Simulation summary

compound, space group, system, functional, remark, result
HfZrO4, P-1, "Ge on Zr's site, an ordered alloy", r2SCAN meta-GGA, -, germanium Bader net charge at a total defect charge of +2 2.53 e; germanium Bader net charge at a total defect charge of 0 2.48 e; germanium Bader net charge at a total defect charge of -2 1.41 e
bulk ZnO (P63mc) in which boron occupies 2.78% of the zinc positions (impurity density 1.2×10²¹ cm⁻³), -, "periodically repeated neutral dopants, lattice constants fixed at the undoped r2SCAN values, no SOC", LAK on r²SCAN geometries, not checked against measurements, "doped-to-undoped band velocity ratio at the Fermi surface, corrected for supercell band folding 0.98; unfolded-band spectral weight at k_F 94 %; B-projected weight of the band at E_F 0.6 %; percentage contribution of the replaced atom to the undoped band at the Fermi level 1.2 %"
α-AlF3(01-12) plus one AlF3 unit, -, "ligand transfer F* + Al(CH3)3 → CH3* + AlF(CH3)2, which hands CH3 to the added Al atom (originally bonded to 5 F), 1.92 nm^2 surface supercell", HSE06-D3(BJ)//r²SCAN+rVV10, not checked against measurements, "adsorption energy before reaction (negative if bound) -1.84 eV; reaction energy ΔE = E(separated products) − E(separated reactants) -0.33 eV; ΔE_rxn (separated reactants → adsorbed products, before desorption) -2.35 eV; product desorption energy 2.01 eV"
B2 ruthenium aluminide, "Pm-3m, cubic", Mo_Al, DFT (PBEsol), not checked against measurements, "change in defect formation energy at -1.5% volumetric strain under hydrostatic deformation 60 meV; change in defect formation energy at +1.5% volumetric strain under hydrostatic deformation -54 meV; strain-induced change in formation energy, (001) biaxial strain of -2% 101 meV; strain-induced change in formation energy, (001) biaxial strain of +2% -54 meV; change in defect formation energy at -1% strain under uniaxial stress along [100] 16 meV; change in defect formation energy at +1% strain under uniaxial stress along [100] -12 meV"
clean Ru(0001) surface, -, "MoCl5 adsorbed on a full inhibitor layer of (dimethylamino)trimethylsilane (bound by SiMe3(NMe2) → SiC5H14N* + ½ H2; 1.9 per nm²), simulation cell cross-section 1.57 nm²", r²SCAN+rVV10, "the inhibitors move aside, over an unknown barrier", minimum Cl(molecule)–Ru(surface) distance 2.41 Å; minimum Mo(molecule)–Ru(surface) distance 2.49 Å; Mo height of the precursor above the pristine layer's top heavy atom -2.4 Å; adsorbate net charge from Bader analysis -1.38 e
RhAs, Pnma, "r2SCAN structure, axes b < a < c", r²SCAN + Boltzmann transport with a constant mean free path, not checked against measurements, transverse orbital magnetoresistance Δρ/ρ at Bλ = 100 T nm (averaged over three axes) 1.7 %; transverse orbital magnetoresistance Δρ/ρ at Bλ = 1000 T nm (averaged over three axes) 48 %; orbital Δρ_∥/ρ_0 averaged over three axes at Bℓ = 100 T·nm 0.82 %; orbital Δρ_∥/ρ_0 averaged over three axes at Bℓ = 1000 T·nm 19 %
diamond cubic Si, Fd-3m, "Al on Si's site next to Zn on Si's site, charge 0, spin 1/2, about Cs symmetry, nucleus: Si with 4 Si at 2.35 to 2.36 Å, 3.8 Å from the atom with the most spin, mean of 2 alike", r²SCAN on HSE06 geometries, the cell is far too small for this state, spin density integrated over the atom's Voronoi cell 0.021 electrons
"one Sc atom on free-standing nanoporous graphene with a H-terminated one-ring pore (6 C atoms removed, 6 rim atoms each bonded to one H)", -, at the top of the penetration barrier, r²SCAN+rVV10, -, sheet distortion energy (E_dist) 2.34 eV
(0001) surface of β-Si3N4 with NH2 and NH coverages of 6.0 and 6.0 nm⁻², -, "Ti atom (in C6H18N3Ti; bonded to 3 N, and to N of the surface) of the adsorbed product of the step N-H* + Ti(NMe2)4 → N-Ti(NMe2)3* + HNMe2, adsorbed at an areal density of 0.67/nm²", r²SCAN+rVV10, the product may have lower forms, distance from Ti to its nearest bonded N neighbour 1.90 Å; Ti-N bond length (max) 1.95 Å; Ti(adsorbate)-N(surface) bond distance 1.93 Å; height relative to the topmost heavy atom of the surface before adsorption 2.0 Å
2H-tungsten diselenide, -, "(N_Se–N_Se) defect complex, 2H polytype, at the measured lattice, charge 0, atom: N with 3 W at 2.00 to 2.02 Å, part of the defect", r2SCAN meta-GGA, -, N Bader charge q (ground state) -1.24 e
clean W(110) surface, -, "tetrakis(tert-butoxo)hafnium adsorbed on a full inhibitor layer of pyridine (bound by pyridine → C5H4N* + ½ H2; 4.7 per nm²), less one molecule per cell,, simulation cell cross-section 1.48 nm²", transition-state theory on rev-vdW-DF2//r²SCAN+rVV10, not checked against measurements; with estimated vibrations, Arrhenius activation energy of molecular desorption at 250 °C 1.02 eV; decadic logarithm of the molecular desorption rate constant in s⁻¹ at 150 °C 8.6; decadic logarithm of the molecular desorption rate constant in s⁻¹ at 250 °C 11.0; decadic logarithm of the molecular desorption rate constant in s⁻¹ at 350 °C 12.5
CF2 adsorbed on bare Ti-terminated TiN(111), -, "intact molecule, surface coverage 1.08 nm^-2", r²SCAN+rVV10, "the slab's magnetism is unchecked; the slab's magnetism is probably much exaggerated; at best metastable, as a reacted form is lower in r2SCAN+rVV10", "substrate deformation energy E_def,sub 0.06 eV; energy cost of distorting the adsorbate from its free geometry to its adsorbed geometry 0.64 eV; adsorbate-slab interaction energy, excluding deformation energies -4.15 eV; change in nonlocal dispersion energy on adsorption -0.21 eV; adsorption ΔZPE 0.03 eV; maximum harmonic frequency of the adsorbate 804 cm⁻¹"
"AlN(10-10), with one NH2 on each top Al and one H on each top N", -, "N atom (in C6H18HfN3; bonded to 2 C and Hf; one of 3 alike) of the adsorbed product of the step N-H* + Hf(NMe2)4 → N-Hf(NMe2)3* + HNMe2, coverage 1.08 per nm²", r²SCAN ΔSCF on r²SCAN+rVV10 geometries, not checked against measurements; the product may have lower forms, N 1s core-level shift with respect to N bound to 2 C and Hf in gas-phase Hf(NMe2)4 -1.56 eV; initial-state contribution to the N 1s core-level shift relative to N bonded to 2 C and Hf in gas-phase Hf(NMe2)4 -0.63 eV; electronic relaxation contribution to the nitrogen 1s core-electron binding energy shift relative to N bound to 2 C and Hf in gas-phase Hf[N(CH3)2]4 -0.93 eV
"Cl-covered Si0.5Ge0.5(001)-2×1, strained to the lattice of Si (−2.0%)", -, "reaction SiH4(g) + Cl* → H* + SiH3Cl(g) (exchange with a surface group; the two bonds swap partners) at a surface Si atom, 2.36 nm² cell", r²SCAN+rVV10, one random arrangement of the alloy, TS distance between the H and Si atoms that become bonded 1.61 Å; TS distance between the Si and Cl atoms that become bonded 2.47 Å; transition-state interatomic distance of the H–Si bond broken in the reaction 1.73 Å; transition-state interatomic distance of the Si–Cl bond broken in the reaction 2.43 Å; lower bound on the magnitude of the imaginary frequency at the transition state 318 cm⁻¹
the gas-phase ion-pair formation e⁻ + Si(OMe)2(OEt) → Si(OMe)2⁺ + OEt⁻ + e⁻, -, -, ωB97M-V//ωB97X-D3(BJ), not checked against measurements, thermodynamic threshold energy at 0 K 9.63 eV
an isolated pair of neutral Se and Rh atoms, -, "lowest electronic state found, head-on collision, by centre-of-mass energy", scalar-relativistic MP2, not checked against measurements, minimum interatomic separation R_min in a collision at 1 eV 1.689 Å; minimum interatomic separation R_min in a collision at 3 eV 1.636 Å; minimum interatomic separation R_min in a collision at 30 eV 1.339 Å; minimum interatomic separation R_min in a collision at 100 eV 1.107 Å; minimum interatomic separation R_min in a collision at 300 eV 0.882 Å; minimum interatomic separation R_min in a collision at 1000 eV 0.636 Å
aqueous cleavage of the Si-N bond of Si(NH2)3-NH2 (a cluster model of silicon nitride) by acetic acid, -, "3 additional explicit H₂O, etchant at 1 mol L⁻¹, alternative pathway (associative) rather than the lowest found", PBE0-D3(BJ)/SMD//B3LYP-D4, this method missed its lab check; ωB97M-V's Si-N barriers are far below those from measured etch rates, largest free energy barrier at 25 °C measured from the reactants or any preceding minimum 24.2 kJ/mol
Ru segregated at the fcc Rh Σ5 (310)[001] symmetric tilt GB, -, segregant areal density 1.09 nm^-2, DFT (PBEsol), the same calculation in r2SCAN missed its lab check, "segregation energy at the most stable site, relative to the most stable site in bulk Rh (negative = bound) -0.09 eV"
a-In–Ga–Zn–O with cation ratio In:Ga:Zn = 1:3:2, -, "Ga atom (bonded to 4 O; to 5 O without the defect; 2.34 Å from the defect) at an O vacancy holding one H (charge +1; as H on metal; the missing O was bonded to 1 In and 3 Ga; nearest metals Ga at 1.6 Å, Ga at 2.3 Å, In at 2.4 Å, Ga at 2.5 Å and Ga at 3.1 Å)", LAK on r²SCAN geometries, such values missed their lab check; a learned potential made the glass, ⁷¹Ga quadrupolar coupling constant C_Q -13.7 MHz
cubic Cu (copper), "Fm-3m, cubic", "[011]-oriented step edge on the (100) face, non-reconstructed (3 -1 1) vicinal slab, 1 ML step height, 3.8 Å terrace width", DFT (PBEsol), "rough, as it depends on the slab's thickness; such dipoles came out smaller than the few measured ones", step dipole moment per repeat unit (positive when it reduces the work function) 0.033 D
"free-standing ZrO2 slab (parent phase: polar orthorhombic Pca21, orientation: (101), cation layers: 6)", -, "polar along c, added OH⁻/H⁺ ion pairs at 1 per 37 Å² cell, anion on the positive face and cation on the negative", r²SCAN on r²SCAN+rVV10 geometries, not checked against measurements; sensitive to the arrangement of H, vacuum-level shift on going from the negatively to the positively polarised face -0.01 eV
gaseous indium tribromide (InBr3), -, "In atom (bonded to 3 Br), single molecule in vacuum", HSE06 ΔSCF on r²SCAN+rVV10 geometries, "its lab check passed, but lacked some of these elements", In 3d5/2 chemical shift with respect to In bonded to 3 C in trimethylindium (TMI) vapor 2.47 eV
TiAs2-type hafnium diantimonide, -, r2SCAN-optimized geometry with lattice parameters c < a < b, HSE06 hybrid DFT, -, "ρ₀λ product along a (constant mean free path approximation) 141 ×10⁻¹⁶ Ω m²; resistivity–mean free path product for transport along b, constant-λ approximation 71.9 ×10⁻¹⁶ Ω m²; ρ₀λ product along c (constant mean free path approximation) 83.7 ×10⁻¹⁶ Ω m²; ρ×λ figure of merit (constant mean free path, from the isotropic average of the conductivity tensor) 91.1 ×10⁻¹⁶ Ω m²"
Ni/Si-terminated NiSi(111) bearing a Me-amd adlayer, -, "1.16 nm² cell, Me-amd: N,N'-dimethylacetamidinate", rev-vdW-DF2, not checked against measurements, "average formation energy ΔE_form per adsorbed species at 0.9 adsorbates/nm², with gaseous CH4, NH3 and H2 as references 2.38 eV; average formation energy ΔE_form per adsorbed species at 1.7 adsorbates/nm², with gaseous CH4, NH3 and H2 as references 2.53 eV; average formation energy ΔE_form per adsorbed species at 2.6 adsorbates/nm², with gaseous CH4, NH3 and H2 as references 2.60 eV; average formation energy ΔE_form per adsorbed species at 3.5 adsorbates/nm², with gaseous CH4, NH3 and H2 as references 3.02 eV"
hexagonal WC (tungsten carbide), "P-6m2, hexagonal", "random distribution of O on the C sublattice, C-site fraction 6%, overall site fraction 2.9/100", DFT (PBEsol), -, typical O–O nearest-neighbor distance 5.17 Å; typical interatomic distance from oxygen to the closest carbon atom 2.82 Å; typical interatomic distance from oxygen to the closest tungsten atom 2.21 Å; typical C–C nearest-neighbor distance 2.83 Å; typical interatomic distance from carbon to the closest tungsten atom 2.17 Å; typical W–W nearest-neighbor distance 2.81 Å
gaseous SnMeF3⁻, -, "doublet, anion of: trifluoro(methyl)tin", ωB97X-D3(BJ), -, least positive Hirshfeld spin population of any fluorine atom 0.03; maximum Hirshfeld net spin (α − β) at any one fluorine centre 0.12
surface decomposition of CCCC(C)O* to CCCCC* + O* on the Al termination of θ-CuAl2(001), -, -, rev-vdW-DF2, not checked against measurements; the surface itself rearranges, ΔE_r (each adsorbed species calculated separately) -1.38 eV
substitutional Ru on the Si site at the (112)[1-10] symmetric tilt grain boundary of C11b MoSi2, -, segregant areal density 1.22 nm^-2, DFT (PBEsol), not checked against measurements, "segregation energy at the most favorable site relative to the corresponding bulk MoSi2 site, negative if segregating -2.56 eV"
gas-phase dissociative electron attachment e⁻ + InMe2(NCO) → InMe(NCO) + CH3⁻, -, -, ωB97M-V//ωB97X-D3(BJ), not checked against measurements, thermodynamic threshold energy at 0 K 2.67 eV
NH on the bare iridium (111) surface, -, "intact molecule, surface coverage 0.98 nm^-2", vdW-DF2, -, shortest bond length between an N atom of the adsorbate and an Ir atom of the surface 2.06 Å
amorphous Ga2O3, -, "interstitial H (charge 0; as H on metal; nearest metals Ga at 1.8 Å, Ga at 2.5 Å, Ga at 2.5 Å, Ga at 2.8 Å and Ga at 3.0 Å)", LAK on r²SCAN geometries, not checked against measurements; a learned potential made the glass; this form is never the stable one in HSE06, "square root of the second central moment of the full EPR spectrum due to In, Ga and H hyperfine interactions 19.3 mT; standard deviation σ of the entire In, Ga and H hyperfine pattern in ESR after removing the nucleus with the largest contribution 9.1 mT; spin PR (fraction of the ~180-atom supercell) 0.019"
amorphous Al2O3 film surface with an areal OH density of 7.2/nm², -, "reaction WF6 → WF5* + F*, surface cell area 1.11 nm², p = 10 Pa", transition-state theory on HSE06-D3(BJ)//r²SCAN+rVV10, r2SCAN+rVV10 missed its lab check on sticking probabilities; a higher saddle may lie on the way; includes a surface proton's move; one patch of a glass that a learned potential made; other bonds change too; the saddle may be that of another motion; the slab has a lower form, log10 of the forward rate constant from the adsorbed state (s⁻¹) at 250 °C 10.0